PET-OMat-S (machine-learned potential) run on In₃GaAlSb₅ [P1], P1-type order, 40% pairs of dissimilar atoms finished: energy per atom referenced to the Cm-ordered phase with 37% unlike pairs = 0.219 meV/atom